LDA on r2SCAN+rVV10 geometries predicts that a shorted capacitor of polar (Pca21) ZrO2 (111) between Ru(0001) electrodes (6 cation planes thick, hcp Ru strained to fit the film, abrupt single-domain model, polarization counted from cubic fluorite, with 1/2 O removed and 1/2 N added for each outermost cation at its top interface, polarized away from the top interface) (remark: not checked against measurements; includes any change in the interface's reconstruction) has an energy change from the stoichiometric interface (relative to O2 and N2 at 0 K, uncorrected) of 2.13 eV per O replaced.

PBEsol on r2SCAN+rVV10 geometries gives a short-circuited TiN(111)/HfO$_{2}$(001)/TiN(111) capacitor with a polar Pca2_1 film and Ti-terminated electrodes (8 cation planes thick, rock-salt TiN strained to fit the film, abrupt single-domain model, polarization counted from cubic fluorite, with 1/2 O removed and 1/2 F added for each outermost cation at its top interface, polarized away from the top interface) (remark: not checked against measurements; includes any change in the interface's reconstruction) an energy change from the stoichiometric interface (relative to O2 and F2 at 0 K, uncorrected) of 0.92 eV per O replaced.